Simulation summary

When Sr [No. 194] is calculated with r²SCAN, the magnetisation is 0.024 T and the spin polarisation at Fermi level is -44 %.
We ran r2SCAN+U on Mn3O(PO4)3 [P21/m] and found that its density is 3.42 g/cm³.
When CoRhP [No. 216] is calculated with r²SCAN, the elastic constant (C11) is 471 GPa, the elastic constant (C12) is 127 GPa and the elastic constant (C44) is 62.3 GPa.
When Ba2ScGaTe5 [No. 36] is calculated with r2SCAN+rVV10, the energy above hull is 6 meV/atom, the cohesive energy is 4.16 eV/atom, the density is 5.54 g/cm³ and the formation energy with spin-orbit coupling is -1.466 eV/atom.